First-principles data

When Hf3Cu4Ge2 (P-62m) is calculated with PBEsol, the density of states within about 0.4 eV of the Fermi energy is 0.334 states/eV per atom. When SrMo2Si2C (P4/mmm) is calculated with r2SCAN, the density of states within about 0.4 eV of the Fermi energy is 0.424 states/eV per atom.